Calculated properties

Task: estimate the HSE06 ΔSCF on r²SCAN+rVV10 geometries result for a C atom (in C2H5; bonded to 2 H and C, and to Al of the surface) of reacted ZnEt2 (split into C2H5Zn (on F) and C2H5 (on Al)) on AlN(0001), with three F for every four top Al atoms (coverage 1.00 per nm²) (remark: not checked against measurements; the slab has an unscreened polarization field; other products may be lower).
Answer: ΔBE(C 1s) relative to C bonded to 2 H, C and Zn in gaseous ZnEt2 -0.47 eV

Q: What does HSE06 on r²SCAN+rVV10 geometries give for orthorhombic antipolar ZrO$_2$ (space group No. 61, Pbca) containing erbium on 6.25% of its cation sites and charge-balancing oxygen vacancies on 1.56% of its O sites (epitaxially strained to the (111) plane of the polar phase at +2% biaxial strain, in its own lowest-energy orientation, single Zr$_{30}$Er$_2$O$_{63}$ SQS) (remark: not checked against measurements; 4f levels left out)?
A: The offset of the highest occupied level from that of the polar Pca2_1 film, aligned at the anions is -0.07 eV and the CBM position referenced to the CBM of the polar Pca21 film, using anion alignment is 0.10 eV.

Q: What does LAK on r²SCAN geometries give for an O atom (bonded to 2 In, 1 Ga and 1 Zn; 3.03 Å from the defect) at interstitial H (charge -1; as H on metal; nearest metals In at 1.8 Å, In at 2.1 Å, Zn at 3.0 Å, In at 3.1 Å and In at 3.4 Å) in amorphous In-Ga-Zn oxide (In:Ga:Zn = 4:1:1) (remark: such values missed their lab check; a learned potential made the glass; usually not the lowest form at this charge)?
A: The C_Q(¹⁷O) is 3.39 MHz.

Task: estimate the DD-PBE0 on HSE06 geometries result for boron-site beryllium next to boron-site beryllium in h-BN (defect charge -1, spin quantum number S = 1/2, quasi-C2 symmetry, lattice fixed at experiment).
Answer: sum of B atomic spin populations 0.02 electrons, sum of Be atomic spin populations 0.04 electrons and sum of N atomic spin populations 0.94 electrons

Task: estimate the HSE06 on r²SCAN geometries result for an O atom (bonded to 4 Zn; 3.71 Å from the defect) at interstitial H (charge -1; as H on metal; nearest metals Zn at 1.6 Å, Zn at 2.4 Å, Zn at 2.4 Å, Zn at 2.7 Å and Zn at 3.2 Å) in amorphous In-Zn oxide (In:Zn = 1:3) (remark: such values missed their lab check; a learned potential made the glass; usually not the lowest form at this charge; includes a lasting rearrangement of the glass).
Answer: C_Q(¹⁷O) -2.33 MHz

Q: What does r²SCAN+rVV10 on rev-vdW-DF2 geometries give for an ordered monolayer of the phosphonic acid C12H27O3P (R-PO(OH)2 → RPO3* + H2, R = dodecyl) on bare (110) surface of NiAl (molecules packed at 3.46 per nm², 2 to a cell) (remark: not checked against measurements)?
A: The bare-substrate work function is 4.87 eV.

Task: estimate the PBEsol result for the band of the umbrella of CH3 bonded to Sn (2 modes per cell) at the reacting site after the step O-SnMe3* + H2O → O-SnMe2(OH)* + CH4 (earlier: SnMe4 binds at O-H and loses Me as CH4) on amorphous InGaZnO$_4$ surface model (OH coverage = 6.9 nm⁻²) (computational cell 1.2 nm² in area) (remark: such values missed their lab check in r2SCAN+rVV10; one small patch, and a learned potential made the glass; another conformer than in r2SCAN+rVV10; the product may have lower forms).
Answer: intensity-weighted band center in the harmonic approximation 1152 cm-1

Task: estimate the r2SCAN result for gallium-site magnesium next to gallium-site boron in zinc-blende GaAs (F$\bar{4}$3m) (charge -1, Cs symmetry, local vibrational mode: the 2nd highest of 6).
Answer: KE(defect B)/KE(mode) 0.94, mode kinetic energy fraction on As at 2.15 Å from the defect's B 0.02 and vibration angle of the defect's B atom from a ⟨100⟩ direction 9 degrees

Q: What does G0W0@ωB97X-D3(BJ)//ωB97X-D3(BJ) give for gaseous IrCp(thf) (name: (cyclopentadienyl)(tetrahydrofuran)iridium) (remark: not checked against measurements; a ground state's spin is unsure)?
A: The BE of occupied level 7 (levels counted from the highest, degeneracies grouped) is 7.2 eV, the BE of occupied level 8 (levels counted from the highest, degeneracies grouped) is 7.5 eV, the BE of occupied level 9 (levels counted from the highest, degeneracies grouped) is 8.9 eV, the BE of occupied level 10 (levels counted from the highest, degeneracies grouped) is 9.6 eV, the BE of occupied level 11 (levels counted from the highest, degeneracies grouped) is 11.1 eV and the BE of occupied level 12 (levels counted from the highest, degeneracies grouped) is 12.5 eV.

Task: estimate the rev-vdW-DF2 result for bulk diffusion of Ag in Cu (remark: the same calculation in r2SCAN missed its lab check).
Answer: energy of Ag in the substitutional position above its ground-state configuration there 0.00 eV and energy of the Ag_Cu–V_Cu pair relative to the most stable Ag state there 0.99 eV

Q: What does HSE06 on r²SCAN geometries give for an O atom (bonded to 2 In and 3 Zn; 3.92 Å from the defect) at interstitial H (charge +1; as a hydroxyl; nearest metals Zn at 2.3 Å, Zn at 2.4 Å, In at 2.5 Å, In at 2.7 Å and Zn at 2.9 Å) in amorphous oxide of In and Zn in the atomic ratio 1:5 (remark: such values missed their lab check; a learned potential made the glass; the sign means little, as η is near 1)?
A: The C_Q(¹⁷O) is 1.06 MHz.

Q: What does DD-RSH-CAM give for aluminum-site platinum in B3 AlP?
A: The Pt–P nearest-neighbour bond length for charge +2 is 2.32 angstrom, the off-center displacement of Pt (charge state +2) is 0.04 angstrom, the Pt–P nearest-neighbour bond length for charge +1 is 2.31 angstrom, the off-center displacement of Pt (charge state +1) is 0.22 angstrom, the Pt–P nearest-neighbour bond length for charge 0 is 2.33 angstrom and the off-center displacement of Pt (charge state 0) is 0.16 angstrom.

Task: estimate the ωB97M-V//ωB97X-D3(BJ) result for the gas-phase dissociative ionization e⁻ + CuF(hfac) → CuF⁺ + hfac + 2 e⁻ (hfac: hexafluoroacetylacetonato) (remark: not checked against measurements).
Answer: thermochemical onset at 0 K 13.55 eV

Task: estimate the HSE06 ΔSCF on r²SCAN geometries result for the oxygen vacancy next to lanthanum-site zirconium in hexagonal La$_2$O$_3$ (charge +3, on the O site with 4 La at 2.37 to 2.45 Å, atom: O with 1 Zr at 2.17 Å and 4 La at 2.65 to 2.83 Å, 2.2 Å from the defect) (remark: such values missed their lab check).
Answer: oxygen 1s core-electron binding energy minus its value at the same site in the defect-free lattice 0.68 eV and O 1s core-level shift with respect to the site-averaged pristine bulk value 0.42 eV

Q: What does r2SCAN give for tellurium-site phosphorus next to tellurium-site chlorine in ZnTe (F$\bar{4}$3m) (charge 0, Cs symmetry, local vibrational mode: the 9th highest of 9, mostly of atoms other than the defect's P and Cl, in a phonon gap) (remark: its lab check passed, but had no case like this)?
A: The ω$_{harm}$ is 145 cm-1.

Q: What does r2SCAN give for Ru replacing Si at the (101) twin boundary in NiSi with the MnP structure (one solute per 1.01 nm² of boundary area) (remark: not checked against measurements; may depend strongly on the coverage; the solute relaxes over 1 Å off that site)?
A: The minimum segregation energy over all sites, relative to a substitutional site in bulk NiSi (negative if bound) is -1.33 eV.

Task: estimate the HSE06 result for a near-interfacial V_Ge center in a HfO$_2$-on-Ge(001) stack (in Ge, 3.2 Å from interface 1 (upper Ge(001) face in contact with HfO$_2$), site coordinated by 4 Ge) (remark: one site in one model; a metastable level; includes a wider rearrangement of the stack; not converged with the cell's size; this method missed its lab check; includes rebonding).
Answer: vertical (Franck–Condon) transition level from charge state 0 to -1, above E$_V$ of Ge 0.65 eV, relaxation energy after the vertical transition from charge 0 to -1 0.27 eV, vertical (Franck–Condon) transition level from charge state -1 to 0, above E$_V$ of Ge 0.38 eV, relaxation energy after the vertical transition from charge -1 to 0 0.00 eV and offset ΔQ of the potential energy minima in the configuration coordinate diagram, 0/-1 40.7 amu^½ Å

Q: What does PBEsol ΔSCF on HSE06 geometries give for a Ga atom (bonded to 4 N at 1.89 to 2.33 Å and 1 H at 1.94 Å; bonded to the added H; 4.3 Å into the Al0.25Ga0.75N from the interface at the N face (000-1) of GaN) at interstitial H (charge +1; 2.3 Å into the Al0.25Ga0.75N from the interface at the N face (000-1) of GaN) in a stack of fully strained Al$_{0.25}$Ga$_{0.75}$N on (0001) GaN (remark: atoms' shifts narrowly missed their lab check; one small model of the interface; the alloy is an ordered stand-in)?
A: The ΔE$_B$(Ga 2p) relative to the same atom in the defect-free system is 1.03 eV, the initial-state contribution to the Ga 2p core-level shift relative to the same atom without the defect is 1.17 eV and the Ga 2p chemical shift due to final-state effects, relative to the same atom in the defect-free system is -0.14 eV.

Q: What does r2SCAN give for an O atom (neighbours Ga at 1.86 Å (which has 4 O), Zn at 2.00 Å (4 O), In at 2.17 Å (6 O), In at 2.57 Å (4 O); 3.58 Å from the defect) at an O vacancy holding one H (charge -1; as H on metal; the missing O was bonded to 1 In and 2 Zn; nearest metals Zn at 1.2 Å, In at 1.8 Å, Zn at 2.0 Å, Zn at 3.2 Å and Zn at 3.3 Å) in amorphous InGaZnO_x (In/Ga/Zn molar ratio 2/1/3) (remark: not checked against measurements; a learned potential made the glass; it may ionize in a larger cell; metals trap two of the electrons, and in HSE06 such forms are almost never as stable as charge +1; without the cell's charged background, about 0.2 eV higher per unit of positive charge; with the core hole its sign may differ)?
A: The O 1s binding energy shift without final-state effects, relative to the O average in the defect-free film is 0.11 eV and the initial-state O 1s core-level shift (CLS) from the same atom's binding energy in the pristine structure is -0.36 eV.

Task: estimate the r²SCAN on HSE06 geometries result for zirconium-site chromium in monoclinic ZrO$_2$ (charge -2, spin 2, about C1 symmetry, nucleus: O with 2 Zr at 1.96 to 1.97 Å, 2.66 Å from the atom with the most spin) (remark: in a test radical the isotropic part was over 25% off the all-electron value).
Answer: ¹⁷O Fermi contact term -5.21 MHz and uniaxial hyperfine constant b of the oxygen-17 nucleus (A∥ = a + 2b) -0.91 MHz

Q: What does ωB97M-V with measured sublimation enthalpies give for the reaction MoCp2Cl2(g) + 2 Al(CH3)3(g) → Mo(s) + 2 Al(CH3)2Cl(g) + 2 CpH(g) + 1/2 CH3CCH(g) + 1/2 CH4(g) (remark: this method missed its lab check)?
A: The ΔH$_r$ at 298 K is -0.93 eV.

Task: estimate the RPBE-D3//r²SCAN+rVV10 result for MeNH2 adsorbed on bare monoclinic HfO2(-111) (molecular adsorption, coverage 0.76 nm⁻²).
Answer: E$_{ads}$ (negative for stable adsorption) -1.39 eV

Q: What does rev-vdW-DF2//r²SCAN+rVV10 give for the reaction Al-O-H* + Zr(NMe2)4 → Al-O-Zr(NMe2)3* + HNMe2 (next cycle's ligand exchange; following O-H* + AlMe3 → O-AlMe2* + CH4 and then O-AlMe2* + H2O → O-AlMe(OH)* + CH4 and then O-AlMe(OH)* + H2O → O-Al(OH)2* + CH4; the grafted Al is bonded to one O and one OH of the surface) on OH-terminated α-cristobalite SiO$_2$(101) with 4.9 OH nm⁻² as single silanols (simulation box cross-sectional area: 1.63 nm2) (remark: r2SCAN+rVV10 missed its lab check on barriers; a lower path may exist; other bonds change too; the starting surface has a lower form)?
A: The transition-state energy above the adsorbed reactants is 0.52 eV, the transition state energy E$_{TS}$ referenced to the non-interacting reactants is -1.54 eV, the reverse activation barrier E$_a$,r with respect to the adsorbed products is 1.24 eV and the overall kinetic barrier (largest E$_{later}$ − E$_{earlier}$ over all pairs of states, counting desorption) is 1.72 eV.

Task: estimate the harmonic transition-state theory on optB88-vdW//rev-vdW-DF2 result for the reaction Cu(hfac)(vtms)* → Cu(hfac)* + vtms* on Al-terminated θ-CuAl2(001) precovered with 21.9 Cu per nm² (1.83 nm² cell, hfac: hexafluoroacetylacetonate, vtms: vinyltrimethylsilane, SiC5H12) (remark: the same calculation in rev-vdW-DF2 missed its lab check on clean surfaces' barriers; the surface itself rearranges; the layer rearranges into a lower form than its reference; it may split as it lands; counts from the reactant's rearranged layer; the layer is metastable; may be too fast, as any rise to the separated fragments isn't counted).
Answer: log10 k$_{fwd}$ (s⁻¹) at 200 °C 10.5, log10 k$_{fwd}$ (s⁻¹) at 300 °C 10.8 and log10 k$_{fwd}$ (s⁻¹) at 400 °C 11.1